crystal; theory; remark; result
amorphous Sn–Al–O (27 at.% Sn, 7.6 at.% Al and 65.4 at.% O); r2SCAN+rVV10; a learned potential made the glass; "mass density 5.982 g cm⁻³; Young's modulus E 127 GPa; average cation coordination 5.63; average bond distance 2.021 angstrom; ΔEf -2.01 eV atom⁻¹"
amorphous La61Al39 oxynitride with 5% N; r2SCAN+rVV10; a learned potential made the glass; "mass density 5.326 g cm⁻³; Young's modulus E 89.5 GPa; average cation coordination 5.66; average bond distance 2.288 angstrom; ΔEf -3.43 eV atom⁻¹"
amorphous NiTaCo (atomic ratio Ni:Ta:Co = 72:23:5); r2SCAN; a learned potential made the glass; "mass density 11.82 g cm⁻³; mean coordination 12.1; average bond distance 2.572 angstrom; ΔEf -0.119 eV atom⁻¹"
amorphous Al70Ba30 oxynitride with 30% N; r2SCAN+rVV10; a learned potential made the glass; "mass density 4.002 g cm⁻³; Young's modulus E 93.9 GPa; average cation coordination 4.89; average bond distance 2.248 angstrom; ΔEf -2.59 eV atom⁻¹"
amorphous Al65Si35 oxide; r2SCAN+rVV10; a learned potential made the glass; "mass density 2.869 g cm⁻³; Young's modulus E 116 GPa; average cation coordination 4.34; average bond distance 1.753 angstrom; ΔEf -3.09 eV atom⁻¹"
amorphous Hf77Al23 oxynitride with 5% N; r2SCAN+rVV10; a learned potential made the glass; "mass density 8.510 g cm⁻³; Young's modulus E 163 GPa; average cation coordination 5.96; average bond distance 2.062 angstrom; ΔEf -3.51 eV atom⁻¹"
amorphous Al–Zr–O–N (32.6 at.% Al, 8.7 at.% Zr, 44.1 at.% O and 14.7 at.% N); r2SCAN+rVV10; a learned potential made the glass; "mass density 3.825 g cm⁻³; Young's modulus E 177 GPa; average cation coordination 4.81; average bond distance 1.924 angstrom; ΔEf -2.80 eV atom⁻¹"
amorphous Co69P16Fe15; r2SCAN; a learned potential made the glass; "mass density 8.076 g cm⁻³; mean coordination 12.2; average bond distance 2.506 angstrom; ΔEf -0.0754 eV atom⁻¹"
amorphous Zr29.7Hf3.7O66.7; r2SCAN+rVV10; a learned potential made the glass; "mass density 5.925 g cm⁻³; Young's modulus E 134 GPa; average cation coordination 6.39; average bond distance 2.120 angstrom; ΔEf -3.66 eV atom⁻¹"
amorphous SbS (atomic ratio Sb:S = 21:79); r2SCAN+rVV10; a learned potential made the glass; "mass density 3.117 g cm⁻³; Young's modulus E 15.0 GPa; average bond distance 2.331 angstrom; ΔEf -0.0332 eV atom⁻¹"
amorphous Ta–Hf–Sc–La–O (14.6 at.% Ta, 9.1 at.% Hf, 6.8 at.% Sc, 1.9 at.% La and 67.6 at.% O); r2SCAN+rVV10; a learned potential made the glass; "mass density 7.636 g cm⁻³; Young's modulus E 109 GPa; average cation coordination 6.18; average bond distance 2.084 angstrom; ΔEf -3.41 eV atom⁻¹"
amorphous WMo (atomic ratio W:Mo = 76:24); r2SCAN; a learned potential made the glass; "mass density 16.51 g cm⁻³; mean coordination 13.0; average bond distance 2.890 angstrom; ΔEf 0.377 eV atom⁻¹"